Task: estimate the r²SCAN+rVV10 result for a surface O atom (bonded to Ru, and to W of the adsorbate; 0.9 Å above the adsorbate-free surface's top heavy atom) beside the adsorbed product of the step WF6 → WF5* + F* on Ru(0001)-p(2×2)-O (θ = 1/4, hcp sites) (surface concentration Γ = 0.99 nm⁻²) (remark: the product may have lower forms).
Answer: O-Ru bond distance 2.03 angstrom and substrate–adsorbate bond distance d(O–W) 1.77 angstrom